Relaxed structures from a DFT study of I on Se's site in MgZn7Se8 (F-43m)

They can include metastable forms and reference structures, such as a clean host or a free molecule. Learned potentials proposed many of the starting structures, and made any amorphous part.

A periodic cell (IMg4Se31Zn28, charge +1), relaxed in r2SCAN:
64
Lattice="0 11.4043 0 -11.4043 0 0 0 0 11.4043" pbc="T T T"
Zn -2.858 8.546 0
Se -4.272 1.431 1.42
I -9.944 1.461 1.449
Se -1.457 4.315 1.404
Se -9.974 7.136 1.421
Se -7.092 9.948 1.405
Se -7.14 4.267 1.459
Se -4.242 7.164 1.454
Se -1.474 9.931 1.48
Zn -5.683 2.852 2.842
Zn -8.556 5.722 2.841
Zn -2.875 5.726 2.862
Zn -5.682 8.531 2.863
Zn -0.006 8.529 2.852
Zn -2.878 11.398 2.851
Zn -0.211 3.033 3.034
Zn -8.375 11.203 3.029
Se -1.463 7.161 4.248
Se -4.246 9.942 4.249
Se -1.462 1.407 4.309
Se -7.145 1.475 4.252
Se -9.934 4.261 4.251
Se -4.279 4.282 4.272
Se -7.126 7.126 4.272
Se -9.996 9.945 4.307
Mg -5.687 0.003 5.706
Zn 0 0 5.73
Zn -8.56 2.848 5.719
Zn -2.873 2.868 5.723
Zn -5.7 5.706 5.702
Mg 0.001 5.72 5.707
Zn -8.537 8.534 5.722
Zn -2.854 8.553 5.706
Se -9.975 1.43 7.13
Se -7.127 4.28 7.117
Se -1.457 4.259 7.149
Se -4.274 7.132 7.125
Se -7.147 9.949 7.149
Se -1.428 9.979 7.132
Se -4.244 1.462 7.157
Se -9.944 7.162 7.156
Zn -2.863 0.004 8.542
Zn -5.682 2.869 8.528
Zn -0.006 2.86 8.526
Zn -8.537 5.726 8.529
Zn -2.851 5.707 8.549
Zn -11.402 8.543 8.541
Zn -5.698 8.555 8.549
Zn -8.547 11.4 8.527
Se -7.092 1.416 9.937
Se -1.479 1.491 9.918
Se -9.989 4.314 9.938
Se -4.244 4.254 9.937
Se -7.152 7.163 9.938
Se -9.918 9.928 9.919
Se -1.426 7.138 9.971
Se -4.267 9.979 9.973
Zn -8.379 3.026 11.206
Mg -0.151 11.255 11.241
Zn -5.677 0.003 11.4
Zn -2.876 2.857 11.396
Zn -11.402 5.729 11.4
Mg -5.684 5.721 11.39
Zn -8.55 8.533 11.396

A periodic cell (IMg4Se31Zn28, charge -1), relaxed in r2SCAN:
64
Lattice="0 11.4043 0 -11.4043 0 0 0 0 11.4043" pbc="T T T"
Mg -5.65 5.771 0.041
Zn -2.899 8.514 0.04
Se -7.158 9.99 1.26
Se -4.276 1.428 1.409
Se -7.137 4.26 1.429
Se -1.479 4.331 1.394
Se -9.982 7.133 1.415
Se -1.479 9.93 1.441
I -9.919 1.472 1.499
Se -4.322 7.263 1.551
Zn -2.841 0.008 2.828
Zn -8.583 5.66 2.821
Zn -2.917 5.775 2.828
Zn -5.691 2.857 2.855
Zn -0.04 8.536 2.86
Zn -0.198 3.016 2.983
Zn -5.981 8.83 3.166
Zn -7.739 10.592 3.666
Se -1.458 7.12 4.249
Se -10.142 10.024 4.233
Se -1.465 1.441 4.301
Se -7.167 1.559 4.254
Se -9.978 4.26 4.264
Se -4.251 4.271 4.261
Se -7.103 6.941 4.272
Se -4.105 9.963 4.298
Zn -8.239 8.829 5.419
Mg -5.77 11.339 5.625
Zn -8.557 2.867 5.721
Zn -2.877 2.86 5.723
Zn -5.673 5.628 5.732
Zn -2.79 8.53 5.732
Zn -0.041 11.392 5.721
Mg -11.356 5.774 5.754
Se -9.994 1.43 7.125
Se -4.272 1.449 7.131
Se -1.454 4.272 7.149
Se -4.267 7.121 7.132
Se -9.839 7.28 7.067
Se -7.145 4.274 7.157
Se -1.425 9.979 7.175
Se -7.104 9.983 7.293
Zn -2.884 0.008 8.529
Zn -5.682 2.857 8.529
Zn -0.013 2.866 8.524
Zn -8.582 5.782 8.487
Zn -11.362 8.511 8.503
Zn -8.58 0.013 8.57
Zn -2.836 5.715 8.568
Zn -5.677 8.535 8.608
Se -7.106 1.445 9.942
Se -1.489 1.495 9.914
Se -10 4.33 9.92
Se -4.25 4.267 9.945
Se -7.156 7.123 9.941
Se -9.966 9.93 9.922
Se -1.423 7.149 9.976
Se -4.237 9.98 9.981
Zn -8.428 3.014 11.219
Mg -0.114 11.32 11.29
Zn -2.882 2.864 11.393
Zn -0.008 5.731 11.393
Zn -8.546 8.534 11.359
Zn -5.691 11.388 11.375

A periodic cell (IMg4Se31Zn28, charge +1), relaxed in r2SCAN:
64
Lattice="0 11.4043 0 -11.4043 0 0 0 0 11.4043" pbc="T T T"
Zn -5.717 0.015 0.02
Zn -8.559 2.845 0.007
Zn -2.843 2.827 0.02
Zn -11.388 5.686 0.02
Mg -5.702 5.702 0.015
Zn -8.576 8.56 0.021
Zn -2.851 8.552 0.025
Se -4.277 1.424 1.425
Se -1.425 4.271 1.426
Se -9.98 7.126 1.425
Se -7.132 9.979 1.426
Se -9.947 1.457 1.459
Se -7.162 4.241 1.452
Se -4.243 7.16 1.458
Se -1.451 9.952 1.452
Zn -8.557 0.002 2.848
Zn -2.84 0.015 2.83
Zn -11.402 2.846 2.849
Zn -5.721 2.828 2.83
Zn -8.576 5.683 2.83
Zn -2.855 5.699 2.83
Zn -5.705 8.547 2.83
Zn -11.389 8.564 2.831
Se -7.165 1.454 4.238
Se -9.949 4.237 4.239
Se -4.263 4.245 4.243
Se -7.16 7.14 4.242
Se -1.431 7.146 4.21
Se -4.258 9.973 4.208
Se -1.423 1.428 4.269
Se -9.975 9.98 4.269
Zn -5.894 5.51 5.516
Zn -2.677 8.727 5.529
Zn -11.388 0.016 5.687
Mg -5.699 0.018 5.695
Zn -8.577 2.826 5.688
Zn -2.854 2.825 5.703
Mg -11.385 5.705 5.696
Zn -8.578 8.55 5.703
Se -9.98 1.424 7.125
Se -7.162 4.242 7.144
Se -1.424 4.214 7.138
I -4.273 7.129 7.127
Se -7.188 9.979 7.138
Se -1.396 10.007 7.14
Se -4.243 1.456 7.161
Se -9.947 7.16 7.161
Zn -8.575 0.014 8.562
Zn -2.853 0.018 8.554
Zn -11.39 2.828 8.563
Zn -5.707 2.82 8.553
Zn -8.583 5.697 8.554
Zn -11.385 8.55 8.554
Zn -2.665 5.512 8.742
Zn -5.889 8.736 8.739
Se -1.458 1.457 9.947
Se -9.946 9.945 9.947
Se -7.135 1.424 9.981
Se -4.265 4.207 9.975
Se -9.978 4.269 9.981
Se -7.196 7.14 9.976
Se -1.397 7.143 10.006
Se -4.261 10.006 10.006
Mg -11.398 0.005 11.401

A periodic cell (IMg4Se31Zn28, charge +1), relaxed in r2SCAN with forces of up to 0.11 eV/Å left:
64
Lattice="0 11.4043 0 -11.4043 0 0 0 0 11.4043" pbc="T T T"
Zn -5.72 0.03 0.014
Zn -2.831 2.829 0.016
Zn -11.376 5.697 0.02
Mg -5.7 5.703 0.001
Zn -8.581 8.575 0.011
Zn -2.848 8.574 0.024
Se -4.277 1.433 1.414
Se -9.948 1.472 1.444
Se -7.164 4.248 1.45
Se -1.427 4.29 1.415
Se -9.976 7.14 1.419
Se -4.246 7.173 1.444
Se -7.134 9.991 1.415
Se -1.448 9.967 1.452
Zn -8.563 0.02 2.83
Zn -2.841 0.03 2.821
Zn -5.714 2.831 2.819
Zn -0.003 2.858 2.827
Zn -8.581 5.695 2.82
Zn -2.854 5.722 2.822
Zn -11.386 8.577 2.823
Zn -5.707 8.559 2.819
Se -7.168 1.469 4.227
Se -9.947 4.242 4.225
Se -4.258 4.254 4.237
Se -7.157 7.149 4.241
Se -1.429 7.163 4.204
Se -4.256 9.982 4.197
Se -1.423 1.441 4.256
Se -9.974 9.996 4.257
Zn -5.934 5.474 5.467
Zn -2.694 8.729 5.528
Zn -11.391 0.028 5.671
Mg -5.703 0.023 5.684
Zn -8.582 2.831 5.683
Zn -2.851 2.826 5.702
Mg -11.389 5.707 5.686
Zn -8.585 8.566 5.694
Se -9.979 1.427 7.112
Se -1.427 4.217 7.141
Se -7.159 4.255 7.138
I -4.306 7.114 7.109
Se -9.949 7.173 7.148
Se -7.189 9.982 7.135
Se -1.391 10.022 7.121
Se -4.243 1.461 7.151
Zn -2.843 0.027 8.541
Zn -5.7 2.822 8.544
Zn -8.583 5.722 8.547
Zn -11.388 8.569 8.54
Zn -8.575 0.029 8.55
Zn -11.374 2.831 8.554
Zn -2.659 5.532 8.735
Zn -5.884 8.757 8.736
Se -1.45 1.468 9.933
Se -9.943 9.958 9.932
Se -7.136 1.436 9.973
Se -4.249 4.211 9.96
Se -9.976 4.285 9.969
Se -7.189 7.16 9.964
Se -1.388 7.154 10.008
Se -4.26 10.025 10.001
Mg -11.397 0.012 11.392
Zn -8.562 2.861 11.401

A periodic cell (IMg8Se63Zn56, charge +1), relaxed in r2SCAN:
128
Lattice="-11.4043 0 11.4043 0 11.4043 11.4043 -11.4043 11.4043 0" pbc="T T T"
Zn -2.836 2.824 0.026
Mg -5.695 5.7 0.028
Zn -8.577 8.565 0.024
Mg -11.402 11.4 0.005
Zn -2.835 0.022 2.828
Zn -11.38 8.566 2.829
Zn -5.702 2.854 2.856
Zn -8.547 5.701 2.856
Zn -2.844 5.698 2.863
Zn -5.702 8.555 2.861
Zn -8.555 11.404 2.852
Zn -11.401 14.249 2.85
Se -4.274 4.272 4.277
Se -7.126 7.125 4.278
Se -9.973 9.972 4.278
Se -12.83 12.83 4.278
Zn -14.065 8.743 5.519
Mg -5.698 0.021 5.707
Zn -8.547 2.855 5.701
Zn -2.847 2.859 5.702
Mg -11.377 5.701 5.709
Zn -5.699 5.702 5.705
Mg -0.006 5.693 5.7
Zn -2.851 8.549 5.705
Zn -8.543 8.554 5.703
Zn -11.378 11.428 5.687
Mg -5.704 11.391 5.701
Zn -8.578 14.227 5.69
Se -7.126 4.273 7.13
Se -4.274 7.125 7.13
Se -12.799 10.004 7.147
Se -9.977 12.826 7.137
Se -9.933 7.156 7.164
Se -7.159 9.941 7.165
Se -15.648 12.871 7.161
Se -12.863 15.645 7.164
Zn -8.578 0.023 8.57
Zn -11.378 2.823 8.57
Zn -5.703 2.859 8.557
Zn -8.542 5.698 8.56
Zn -2.852 5.702 8.552
Zn -11.37 8.547 8.551
Zn -5.7 8.55 8.554
Zn -0.008 8.556 8.56
Zn -14.258 11.439 8.551
Zn -8.547 11.398 8.553
Zn -2.842 11.391 8.563
Zn -5.696 14.216 8.55
Zn -11.409 14.259 8.554
Zn -8.587 17.11 8.552
Zn -14.058 5.51 8.751
Zn -17.302 8.754 8.757
Se -7.157 7.158 9.948
Se -9.942 9.944 9.95
Se -15.645 15.645 9.946
Se -9.974 4.27 9.981
Se -12.795 7.136 10.015
Se -15.664 10.008 10.015
Se -4.274 9.972 9.98
Se -18.533 12.829 9.98
Se -7.129 12.822 9.984
Se -12.859 12.862 9.952
Se -9.98 15.674 9.983
Se -12.83 18.529 9.979
Zn -11.376 5.682 11.434
Mg -5.704 5.693 11.399
Zn -14.258 8.547 11.443
Zn -8.547 8.55 11.4
Zn -2.846 8.555 11.398
Zn -17.125 11.43 11.433
Mg -11.401 11.402 11.408
Zn -5.697 11.398 11.403
Zn -19.959 14.251 11.409
Zn -14.256 14.259 11.402
Zn -8.553 14.253 11.409
Zn -11.407 17.108 11.403
Se -12.829 4.268 12.835
Se -9.976 7.13 12.833
Se -18.535 9.973 12.836
Se -7.13 9.976 12.829
Se -15.674 12.828 12.834
Se -4.281 12.826 12.834
Se -12.828 15.675 12.831
Se -9.976 18.523 12.833
Se -15.646 7.156 12.877
Se -12.859 9.944 12.868
Se -21.348 12.858 12.864
Se -9.944 12.86 12.864
Se -18.567 15.642 12.863
Se -7.162 15.643 12.866
Se -15.647 18.561 12.853
Se -12.863 21.345 12.863
Zn -8.579 5.684 14.232
Zn -5.7 8.545 14.221
Zn -17.123 14.228 14.233
Zn -14.261 17.108 14.225
Zn -11.408 8.55 14.262
Zn -14.256 11.398 14.262
Zn -8.553 11.408 14.256
Zn -11.4 14.253 14.255
Se -7.16 12.861 15.648
Se -21.351 15.64 15.648
Se -9.943 15.643 15.646
Se -12.833 18.544 15.621
Se -15.665 21.373 15.617
Se -12.86 7.158 15.652
Se -15.644 9.941 15.65
Se -9.979 9.978 15.679
Se -12.826 12.824 15.681
Se -18.566 12.856 15.65
Se -15.665 15.642 15.652
Se -18.565 18.544 15.651
Zn -17.309 16.902 16.904
Zn -8.589 8.547 17.112
Zn -11.407 11.398 17.112
Zn -14.258 14.218 17.115
Se -12.83 9.971 18.535
Se -9.975 12.827 18.528
I -15.688 18.522 18.532
Se -18.598 21.376 18.55
Se -15.643 12.844 18.571
Se -18.562 15.645 18.55
Se -12.832 15.61 18.554
Se -21.361 18.562 18.567
Se -12.86 12.858 21.354
Se -15.66 15.611 21.38
Se -18.593 18.543 21.383
Se -21.351 21.347 21.352

A periodic cell (IMg4Se31Zn28, charge +1), relaxed in HSE06:
64
Lattice="0 11.4043 0 -11.4043 0 0 0 0 11.4043" pbc="T T T"
Zn -5.717 0.015 0.02
Zn -8.559 2.845 0.007
Zn -2.843 2.827 0.02
Zn -11.388 5.686 0.02
Mg -5.702 5.702 0.015
Zn -8.576 8.56 0.021
Zn -2.851 8.552 0.025
Se -4.277 1.424 1.425
Se -1.425 4.271 1.426
Se -9.98 7.126 1.425
Se -7.132 9.979 1.426
Se -9.947 1.457 1.459
Se -7.162 4.241 1.452
Se -4.243 7.16 1.458
Se -1.451 9.952 1.452
Zn -8.557 0.002 2.848
Zn -2.84 0.015 2.83
Zn -11.402 2.846 2.849
Zn -5.721 2.828 2.83
Zn -8.576 5.683 2.83
Zn -2.855 5.699 2.83
Zn -5.705 8.547 2.83
Zn -11.389 8.564 2.831
Se -7.165 1.454 4.238
Se -9.949 4.237 4.239
Se -4.263 4.245 4.243
Se -7.16 7.14 4.242
Se -1.431 7.146 4.21
Se -4.258 9.973 4.208
Se -1.423 1.428 4.269
Se -9.975 9.98 4.269
Zn -5.894 5.51 5.516
Zn -2.677 8.727 5.529
Zn -11.388 0.016 5.687
Mg -5.699 0.018 5.695
Zn -8.577 2.826 5.688
Zn -2.854 2.825 5.703
Mg -11.385 5.705 5.696
Zn -8.578 8.55 5.703
Se -9.98 1.424 7.125
Se -7.162 4.242 7.144
Se -1.424 4.214 7.138
I -4.273 7.129 7.127
Se -7.188 9.979 7.138
Se -1.396 10.007 7.14
Se -4.243 1.456 7.161
Se -9.947 7.16 7.161
Zn -8.575 0.014 8.562
Zn -2.853 0.018 8.554
Zn -11.39 2.828 8.563
Zn -5.707 2.82 8.553
Zn -8.583 5.697 8.554
Zn -11.385 8.55 8.554
Zn -2.665 5.512 8.742
Zn -5.889 8.736 8.739
Se -1.458 1.457 9.947
Se -9.946 9.945 9.947
Se -7.135 1.424 9.981
Se -4.265 4.207 9.975
Se -9.978 4.269 9.981
Se -7.196 7.14 9.976
Se -1.397 7.143 10.006
Se -4.261 10.006 10.006
Mg -11.398 0.005 11.401

A periodic cell (IMg4Se31Zn28, net moment 1 μB), relaxed in HSE06:
64
Lattice="0 11.4043 0 -11.4043 0 0 0 0 11.4043" pbc="T T T"
Mg -11.403 0.001 0
Zn -5.715 0.013 0.017
Zn -2.845 2.829 0.024
Zn -11.39 5.688 0.017
Mg -5.706 5.697 0.019
Zn -8.574 8.558 0.023
Zn -2.845 8.558 0.02
Se -4.28 1.422 1.425
Se -1.423 4.271 1.423
Se -9.981 7.124 1.425
Se -7.133 9.98 1.423
Se -9.947 1.457 1.453
Se -7.162 4.241 1.454
Se -4.245 7.158 1.453
Se -1.45 9.953 1.455
Zn -2.838 0.018 2.83
Zn -5.712 2.834 2.829
Zn -8.569 5.691 2.83
Zn -2.856 5.69 2.831
Zn -5.713 8.548 2.831
Zn -11.385 8.566 2.83
Zn -0.005 2.843 2.851
Zn -8.56 11.399 2.851
Se -7.162 1.456 4.24
Se -9.948 4.242 4.239
Se -4.262 4.244 4.249
Se -7.158 7.142 4.249
Se -1.429 7.138 4.214
Se -4.264 9.974 4.214
Se -1.424 1.421 4.272
Se -9.982 9.98 4.272
Zn -5.901 5.502 5.506
Zn -2.665 8.738 5.522
Zn -11.391 0.013 5.688
Mg -5.704 0.016 5.698
Zn -8.574 2.829 5.696
Zn -2.847 2.829 5.694
Mg -11.388 5.699 5.699
Zn -8.574 8.557 5.694
Se -9.981 1.421 7.125
Se -7.157 4.246 7.146
Se -1.428 4.217 7.137
I -4.279 7.124 7.123
Se -7.186 9.975 7.136
Se -1.399 10.005 7.145
Se -4.245 1.456 7.155
Se -9.947 7.159 7.155
Zn -8.569 0.018 8.558
Zn -2.854 0.013 8.557
Zn -11.385 2.833 8.557
Zn -5.715 2.818 8.556
Zn -8.585 5.688 8.556
Zn -11.39 8.55 8.557
Zn -2.655 5.511 8.746
Zn -5.891 8.747 8.745
Se -1.453 1.459 9.948
Se -9.945 9.95 9.949
Se -7.135 1.419 9.984
Se -4.268 4.215 9.973
Se -9.985 4.268 9.984
Se -7.188 7.135 9.973
Se -1.399 7.143 10.008
Se -4.26 10.004 10.008
Zn -8.553 2.85 11.403

A periodic cell (IMg4Se31Zn28, charge +1), relaxed in DD-RSH-CAM:
64
Lattice="0 11.4043 0 -11.4043 0 0 0 0 11.4043" pbc="T T T"
Zn -5.717 0.015 0.021
Zn -8.558 2.846 0.005
Zn -2.844 2.827 0.022
Zn -11.388 5.686 0.02
Mg -5.701 5.703 0.014
Zn -8.577 8.559 0.023
Zn -2.85 8.553 0.023
Se -4.279 1.422 1.425
Se -7.154 4.249 1.444
Se -1.425 4.271 1.426
Se -9.981 7.124 1.425
Se -4.25 7.153 1.45
Se -7.132 9.979 1.426
Se -1.443 9.96 1.444
Se -9.954 1.45 1.451
Zn -8.558 -0.001 2.848
Zn -2.838 0.017 2.829
Zn -5.718 2.829 2.829
Zn 0 2.846 2.849
Zn -8.575 5.685 2.829
Zn -2.856 5.697 2.83
Zn -5.707 8.547 2.83
Zn -11.387 8.565 2.83
Se -7.158 1.447 4.246
Se -9.956 4.245 4.246
Se -4.265 4.245 4.245
Se -7.16 7.138 4.244
Se -1.423 7.139 4.217
Se -4.266 9.98 4.215
Se -1.423 1.426 4.271
Se -9.977 9.98 4.271
Zn -5.895 5.509 5.516
Zn -2.677 8.727 5.532
Zn -11.388 0.015 5.688
Mg -5.698 0.019 5.694
Zn -8.577 2.826 5.69
Zn -2.853 2.827 5.7
Mg -11.384 5.706 5.695
Zn -8.577 8.551 5.701
Se -9.982 1.423 7.125
Se -7.162 4.242 7.144
Se -1.416 4.222 7.13
I -4.275 7.128 7.127
Se -7.18 9.987 7.13
Se -1.396 10.007 7.14
Se -4.25 1.449 7.153
Se -9.954 7.153 7.153
Zn -8.574 0.016 8.561
Zn -2.853 0.015 8.554
Zn -11.388 2.829 8.561
Zn -5.71 2.819 8.554
Zn -8.583 5.694 8.554
Zn -11.388 8.55 8.554
Zn -2.664 5.514 8.741
Zn -5.887 8.737 8.738
Se -7.135 1.422 9.982
Se -1.45 1.45 9.955
Se -4.272 4.215 9.983
Se -9.98 4.269 9.982
Se -7.188 7.133 9.983
Se -1.397 7.141 10.008
Se -9.953 9.953 9.954
Se -4.263 10.006 10.008
Mg -11.397 0.006 11.4

A periodic cell (IMg4Se31Zn28, net moment 1 μB), relaxed in DD-RSH-CAM:
64
Lattice="0 11.4043 0 -11.4043 0 0 0 0 11.4043" pbc="T T T"
Zn -5.714 0.01 0.016
Zn -2.846 2.832 0.02
Zn -8.552 2.851 -0.001
Zn -11.393 5.689 0.016
Mg -5.706 5.697 0.018
Zn -8.572 8.557 0.02
Zn -2.844 8.559 0.021
Se -4.279 1.422 1.425
Se -9.953 1.45 1.448
Se -7.155 4.249 1.449
Se -1.424 4.269 1.423
Se -9.981 7.125 1.425
Se -4.251 7.152 1.447
Se -7.135 9.979 1.423
Se -1.443 9.96 1.449
Zn -2.839 0.015 2.832
Zn -5.712 2.836 2.831
Zn -8.567 5.692 2.832
Zn -2.854 5.69 2.83
Zn -5.713 8.549 2.83
Zn -11.389 8.565 2.833
Zn -0.005 2.844 2.851
Zn -8.559 11.399 2.851
Se -7.156 1.451 4.246
Se -9.953 4.247 4.246
Se -1.426 7.129 4.222
Se -4.274 9.977 4.223
Se -1.424 1.42 4.271
Se -4.257 4.246 4.25
Se -7.157 7.146 4.25
Se -9.983 9.98 4.271
Zn -5.9 5.503 5.508
Zn -2.666 8.737 5.522
Zn -11.393 0.011 5.69
Mg -5.704 0.017 5.696
Zn -8.572 2.832 5.696
Zn -2.846 2.829 5.694
Mg -11.387 5.699 5.697
Zn -8.575 8.558 5.694
Se -9.981 1.421 7.125
Se -4.251 1.449 7.149
Se -1.423 4.226 7.126
I -4.28 7.123 7.124
Se -9.954 7.152 7.149
Se -7.177 9.98 7.125
Se -7.156 4.247 7.151
Se -1.401 10.002 7.15
Zn -8.567 0.014 8.556
Zn -2.852 0.015 8.558
Zn -11.388 2.835 8.556
Zn -5.714 2.818 8.556
Zn -8.585 5.689 8.557
Zn -11.388 8.551 8.558
Zn -2.656 5.511 8.744
Zn -5.891 8.746 8.743
Se -7.135 1.417 9.983
Se -1.447 1.453 9.955
Se -4.277 4.222 9.977
Se -9.986 4.268 9.983
Se -7.181 7.126 9.977
Se -1.401 7.147 10.007
Se -9.95 9.956 9.955
Se -4.256 10.002 10.007
Mg -11.402 0.001 11.403
